Calculated properties

In2CrO3 (P21/c)
functional: r2SCAN+U
theoretical density: 5.93 g cm⁻³
E_compound − E_competing phases: 85 meV atom⁻¹
N(EF): 0.03 per eV per atom

SnF₃ (P2₁/m)
functional: r2SCAN+rVV10
atomic volume: 15.9 Å^3/atom